Computed values

When AlH3I* → AlH2I* + H* on Cu(111) is calculated with harmonic transition-state theory on optB88-vdW//rev-vdW-DF2 (remark: the same calculation in rev-vdW-DF2 missed its lab check on barriers; a bond is so stretched that an adsorbate may be little more than its pieces; the path may not begin at the reactant's pose; the saddle is mainly another motion than the bond's breaking), the log10(k1/s⁻¹), forward step, T = 200 °C is 12.3, the log10(k1/s⁻¹), forward step, T = 300 °C is 12.3 and the log10(k1/s⁻¹), forward step, T = 400 °C is 12.4.
We ran rev-vdW-DF2 on the reaction Co(acac)2(g) + 2 SiH4(g) → CoSi2(s) + 2 CH3CCH(g) + C2H4(g) + 2 CO(g) + 3 H2(g) + 2 H2O(g) (acac: acetylacetonate) (remark: this method missed its lab check, putting depositions too far uphill) and found that its reaction energy (electronic) is 4.35 eV, its Gibbs reaction energy at 200 °C, all gases at 1 bar each is -1.04 eV, its Gibbs reaction energy at 300 °C, all gases at 1 bar each is -2.07 eV and its Gibbs reaction energy at 400 °C, all gases at 1 bar each is -3.11 eV.
When Zr(NMe2)4 adsorbed on bare Ru(0001) (adsorbed as the whole molecule, 0.99 per square nanometre) is calculated with r2SCAN+rVV10, the E_def(surface) is 0.54 eV, the distortion energy of the adsorbate, E_dist,ads is 1.14 eV, the interaction energy between the distorted adsorbate and distorted surface is -5.72 eV and the dispersion component of the adsorption energy from the nonlocal correlation functional is -1.53 eV.
We ran r2SCAN+rVV10 on a substrate-free ZrO2 film with a thickness of 4 cation layers, cut parallel to the (101) plane of the polar Pca21 crystal (spontaneous polarization along c, positive termination takes up 1 OH⁻ and negative termination 1 H⁺, both per 37 Å²) (remark: the same calculation in HSE06 missed its lab check; sensitive to the arrangement of H; the k-mesh can miss a band edge) and found that its IE from the bulk valence band edge (P⁺ face) is 6.36 eV and its E_vac − E_VBM(bulk) at the negative polar surface is 6.55 eV.
We ran r2SCAN ΔSCF on a Ga atom (neighbours O at 1.92, 1.93, 2.01, 2.15 and 2.33 Å; H at 1.67 Å; nearest metal Ga at 2.83 Å; 1.67 Å from the defect) at an O vacancy holding one H (charge +1; as H on metal; the missing O was bonded to 1 In, 1 Ga and 2 Zn; nearest metals Ga at 1.9 Å, In at 2.2 Å, Zn at 2.3 Å, Zn at 2.5 Å and Zn at 3.6 Å) in amorphous InGaZnO4 (cooled at 270 K/ps) (remark: not checked against measurements; a learned potential made the glass; includes a lasting rearrangement of the glass; without the cell's charged background, about 0.2 eV higher per unit of positive charge) and found that its Ga 2p BE shift vs. mean Ga BE of the defect-free film is -0.16 eV.
We ran a collision-limit estimate on ωB97M(2)//PBE0-D3(BJ) on the gas-phase reaction AlMe3(OH2) → AlMe3 + H2O (remark: not checked against measurements) and found that its log10 of the upper limit to the high-pressure-limit rate constant (s⁻¹) at 200 °C is 9.7, its log10 of the upper limit to the high-pressure-limit rate constant (s⁻¹) at 300 °C is 10.9 and its log10 of the upper limit to the high-pressure-limit rate constant (s⁻¹) at 400 °C is 11.6.
We ran RPBE//r2SCAN+rVV10 on the reaction C4H11OSi* → CH3* + C3H8OSi* at a full inhibitor layer of methoxytrimethylsilane (bound by SiMe3(OMe) → SiC4H11O* + ½ H2; 2.7 per nm²) on clean W(110) surface (in-plane cell area 1.48 nm²) (remark: r2SCAN+rVV10 missed its lab check on layers' densities and losses; other bonds change too; some of the layer's molecules broke further as it was packed) and found that its barrier height is 1.30 eV.
When CdTe (F-43m) (in tension along [100], other stresses relaxed) is calculated with r²SCAN (remark: not checked against measurements; in r2SCAN an instability sets in before the peak), the engineering tensile strain at peak stress is 42.5 %.
We ran B2GP-PLYP-D3(BJ)//ωB97X-D3(BJ) on the gas-phase dissociative electron attachment e⁻ + SnCl3Br → SnCl3 + Br⁻ (remark: not checked against measurements) and found that its 0 K thermochemical threshold energy is -0.23 eV.
We ran r2SCAN+rVV10//rev-vdW-DF2 on Cp(ads) → cyclo[CCHCHCHCH](ads) + H(ads) on the Al-terminated (110) surface of Al3Ta (remark: not checked against measurements) and found that its reaction energy for separately adsorbed reactants and products is 0.96 eV.
We ran r2SCAN-D4//ωB97X-D3(BJ) on the gas-phase reaction Si(CH3)3(NHSi(CH3)3) + Si(OH)(NH2)3 → Si(CH3)3(OSi(NH2)3) + Si(CH3)3(NH2) (second reactant: a molecular model of a silanol on nitride; surface modeled: silicon nitride) (remark: not checked against measurements) and found that its ΔHr(T = 298 K) is -56.5 kJ mol⁻¹.
We ran r2SCAN+rVV10 on rev-vdW-DF2 geometries on an ordered monolayer of the thiol C4H10S (R-SH → RS* + H*, R = butyl, H* on a surface anion) on adsorbate-free monoclinic HfO2(001) surface (2.53 molecules per square nanometre, with 2 in the computational cell) (remark: not checked against measurements) and found that its reaction energy per molecule relative to the uncoated surface and gas-phase molecules (negative = favorable) is -2.11 eV.
We ran PBEsol + a Boltzmann size-effect model on ZrNi2Si2 (I4/mmm) (averaged over orientations, single crystal with fully diffuse surfaces) (remark: not checked against measurements; its bulk resistivity comes from a calculation that missed its lab check) and found that its resistivity of a 5 nm wide square wire at 295 K is 33.1 μΩ-cm, its resistivity of a 10 nm wide square wire at 295 K is 22.9 μΩ-cm, its resistivity of a 20 nm wide square wire at 295 K is 17.8 μΩ-cm and its resistivity of a 50 nm wide square wire at 295 K is 14.8 μΩ-cm.
When SiHCl2 adsorbed on Si-terminated PtSi(011) (axes b < a < c) precovered with 5.1 F per nm² (1.58 nm² cell) is calculated with r2SCAN+rVV10//rev-vdW-DF2 (remark: the same calculation in rev-vdW-DF2 missed its lab check on clean surfaces), the formation energy E_f with respect to gaseous HCl, SiH4 and H2 is -2.24 eV and the change in adsorption energy relative to the clean surface (positive = weaker binding) is 0.61 eV.
When an N atom (in C8H25N4Zr; bonded to H, 2 C and Zr; donating an H bond to O) of reacted Zr(NMe2)4 (turned into C8H25N4Zr (with H from the slab, on O)) on alpha-quartz SiO2(0001) bearing 9.7 geminal silanol groups per square nanometer (surface concentration Γ = 0.70 nm⁻²) is calculated with HSE06 ΔSCF on r2SCAN+rVV10 geometries (remark: not checked against measurements; other products may be lower), the N 1s XPS chemical shift referenced to nitrogen bonded to 2 C and Zr in gaseous tetrakis(dimethylamido)zirconium(IV) is 2.41 eV.
When an O vacancy (charge +1; the missing O was bonded to 3 Ga; nearest metals Ga at 1.8 Å, Ga at 1.9 Å, Ga at 2.7 Å, Ga at 3.4 Å and Zn at 3.4 Å) in a-Ga-Zn-O (cation ratio Ga:Zn = 2:1) is calculated with HSE06 on r2SCAN geometries (remark: not checked against measurements; a learned potential made the glass; this form is never the stable one in HSE06), the overall ESR hyperfine broadening from In, Ga and H nuclei (standard deviation σ) is 70.5 mT, the standard deviation of the complete electron paramagnetic resonance line shape from hyperfine coupling to all indium, gallium and hydrogen nuclei but the single largest contributor is 44.1 mT and the spin participation ratio (as a fraction of a cell of about 170 atoms) is 0.044.
When SiGe (F-43m) with Sn on 3.7% of the Si sites (8.7×10²⁰ cm⁻³) (ordered alloy, periodic array of neutral dopants, at the undoped r2SCAN lattice, no spin-orbit coupling) is calculated with r²SCAN (remark: the same calculation in HSE06 missed its lab check), the calculated Eg(doped) − Eg(undoped), taken between host-like band edges is -0.049 eV.
We ran ωB97X-D3(BJ) on the gas-phase abstraction MoOCl4 + H → MoOCl3 + HCl and found that its molar activation entropy from infinitely separated reactants along the doublet reaction path at 1 bar and 298 K is -78.9 J/(mol K) and its ZPE(TS) − ΣZPE(isolated reactants) for the doublet path is 2.4 kJ mol⁻¹.
When an O atom (bonded to 3 In and 1 Zn; 2.89 Å from the defect) at interstitial H (charge -1; as H on metal; nearest metals Zn at 1.7 Å, In at 2.3 Å, In at 2.4 Å, In at 2.5 Å and In at 3.0 Å) in a-In–Ga–Zn–O with cation ratio In:Ga:Zn = 4:1:1 is calculated with r²SCAN (remark: not checked against measurements; a learned potential made the glass; usually not the lowest form at this charge; includes a lasting rearrangement of the glass; without the cell's charged background, about 0.2 eV higher per unit of positive charge; with the core hole its sign may differ), the initial-state oxygen 1s core-electron binding energy minus its mean value in the film without defects is 0.16 eV and the initial-state O 1s core-level binding energy shift relative to the same atom in the defect-free structure is 0.24 eV.
We ran ωB97M-V//ωB97X-D3(BJ) on the gas-phase dissociation Hf(EtCp)(NMe2) → Hf(EtCp) + NMe2 (remark: not checked against measurements; spin-contaminated) and found that its 0 K bond dissociation energy is 3.87 eV.
When N(CH3)2-covered Al-terminated Al3Ti(110) (slab cell with a surface area of 1.4 nm²) is calculated with r2SCAN+rVV10//rev-vdW-DF2 (remark: not checked against measurements; the surface itself rearranges; may be far too high, as forms that rebuild the surface were set aside), the mean energy of formation per adspecies at a surface density of 7.1 nm⁻², relative to CH4(g), NH3(g) and H2(g) is 2.22 eV.
We ran r2SCAN+rVV10 on the reaction N-[C3H7Cl2Si]* + Ru(EtCp)2 → N-Ru(EtCp)* + [C3H7Cl2Si]EtCp (Ru(EtCp)2 = bis(ethylcyclopentadienyl)ruthenium) at a full inhibitor layer of trichloro(propyl)silane (bound by Si(nPr)Cl3 + H* → SiC3H7Cl2* + HCl; 2.6 per nm²), less one molecule per cell, on NH2/NH-terminated amorphous Si3N4 (4.3 NH2/nm², 4.3 NH/nm²) (in-plane cell area 1.16 nm²) (remark: not checked against measurements; a spectator ligand has slipped on or left its metal; from a constrained structure, not a true saddle; its edge-sharing tetrahedra may be unusually reactive; one patch of a glass that a learned potential made; the slab has a lower form) and found that its ΔE‡ relative to the separated reactants is 3.04 eV and its energy barrier with respect to the adsorbed state is 3.79 eV.
We ran HSE on polar orthorhombic (Pca21) ZrO2 with La on 3.12% of the cation sites, Al on 3.12% of the cation sites and compensating vacancies on 1.56% of the O sites (stress-free, one quasi-random Zr30LaAlO63 cell, single domain, axis 1 the long one and 3 along the polarization as counted from fluorite) (remark: not checked against measurements) and found that its 33 component of the piezoelectric stress tensor e is -1.43 C/m², its 31 component of the piezoelectric stress tensor e is -1.79 C/m², its 32 component of the piezoelectric stress tensor e is -1.90 C/m², its 15 component of the piezoelectric stress tensor e is -0.29 C/m² and its 24 component of the piezoelectric stress tensor e is 0.53 C/m².
We ran r2SCAN on a learned potential's geometries on an extra C atom in amorphous Ru50Ta50 (mean over cells) (remark: a learned potential made the glass; too high, as those sites weren't relaxed in DFT) and found that its median energy of its other sites above the most stable is 1.42 eV.
We ran r²SCAN on an O atom (bonded to 2 Ga and 2 Zn; 3.58 Å from the defect) at interstitial H (charge +1; as a hydroxyl; nearest metals Zn at 2.5 Å, In at 2.7 Å, Ga at 2.8 Å, Ga at 3.0 Å and In at 3.1 Å) in amorphous In-Ga-Zn oxide (In:Ga:Zn = 3:1:2) (remark: such values missed their lab check; a learned potential made the glass; the structure isn't a minimum in HSE06) and found that its C_Q(¹⁷O) is 3.09 MHz and its η (EFG) is 0.86.
We ran rev-vdW-DF2 on the reaction MoO2(acac)2(g) + 11 H2O2(g) → Mo(s) + 10 CO(g) + 18 H2O(g) (acac: acetylacetonate) (remark: this method missed its lab check, putting depositions too far uphill) and found that its reaction energy (electronic) is -20.60 eV, its Gibbs reaction energy at 200 °C, all gases at 1 bar each is -33.06 eV, its Gibbs reaction energy at 300 °C, all gases at 1 bar each is -35.45 eV and its Gibbs reaction energy at 400 °C, all gases at 1 bar each is -37.80 eV.
When Ca/Zr co-substituted wurtzite AlN with cation-site fractions of 16.7% Ca and 16.7% Zr ((0001) layer biaxially strained by +2%, one quasi-random Al32Ca8Zr8N48 structure, one polar domain) is calculated with r²SCAN (remark: not checked against measurements), the stiffness matrix element C11 is 250 GPa, the stiffness matrix element C12 is 115 GPa, the stiffness matrix element C13 is 106 GPa, the stiffness matrix element C33 is 188 GPa and the stiffness matrix element C44 is 91 GPa.
When interstitial H (charge -1; 1.1 Å into the amorphous Si3N4 from the interface; nearest its centre are H at 0.0 Å, Si at 1.5 Å and H at 2.1 Å) in a stack of Si(001)–Si3N4 interface is calculated with PBEsol on HSE06 geometries (remark: atoms' shifts narrowly missed their lab check; one small model of the interface), the initial-state shift in the 2p binding energy of one silicon atom caused by the defect centered 1.5 Å away is -1.03 eV, the initial-state ΔBE(N 1s) due to the defect (single atom, 3rd highest ΔBE of 3 site types 2.4 Å from defect center) is -1.10 eV, the change in N 1s binding energy on introducing the defect (initial-state model, single-atom value, 2nd highest among 3 kinds of site 2.4 Å from the defect centre) is -1.00 eV, the initial-state N 1s core-electron binding energy shift (ΔCEBE) induced by the defect on one atom lying 2.4 Å from its centre, the highest in value of 3 classes at that radius is -0.50 eV, the initial-state shift in the 1s binding energy of one nitrogen atom caused by the defect centered 2.5 Å away is -0.84 eV and the initial-state shift in the 2p binding energy of one silicon atom caused by the defect centered 2.6 Å away is -0.24 eV.
When InNi2Lu2 (No. 127) (r2SCAN-relaxed structure) is calculated with r2SCAN + SOC + Boltzmann transport with a constant mean free path (remark: the same calculation in r2SCAN missed its lab check), the ordinary RH at 295 K (H ∥ a, low-field limit, negative if electron-like) is -1.17 ×10⁻¹⁰ m³/C, the ordinary Hall coefficient R0 in the low-field limit (T = 295 K, H ∥ c, negative for electrons) is 1.53 ×10⁻¹⁰ m³/C and the direction-averaged initial slope dρ_H/dB of the ordinary Hall resistivity at 295 K (negative if electron-like) is -0.268 ×10⁻¹⁰ m³/C.
When the gas-phase dissociative electron attachment e⁻ + AlH2Et → AlH2 + C2H5⁻ is calculated with r2SCAN-D4//ωB97X-D3(BJ) (remark: not checked against measurements), the 0 K thermochemical threshold energy is 3.37 eV.
We ran rev-vdW-DF2 on adsorbed SiF2 on the Ru/Si-terminated (110) surface of CsCl-type RuSi and found that its ΔZPE of adsorption is 0.06 eV, its q_Bader(ads) is 0.18 e, its adsorbate-induced work function change, one adsorbate per 0.97 nm² is 0.50 eV and its ω_max of the adsorbate (harmonic) is 837 cm^-1.
We ran r²SCAN on an O atom (bonded to 3 In and 1 Ga; 3.57 Å from the defect) at interstitial H (charge -1; as H on metal; nearest metals In at 1.8 Å, In at 2.2 Å, Ga at 2.6 Å, In at 2.8 Å and In at 3.4 Å) in a-In–Ga–Zn–O with cation ratio In:Ga:Zn = 3:1:1 (remark: such values missed their lab check; a learned potential made the glass; usually not the lowest form at this charge; includes a lasting rearrangement of the glass) and found that its C_Q(¹⁷O) is -2.31 MHz and its η (EFG) is 0.46.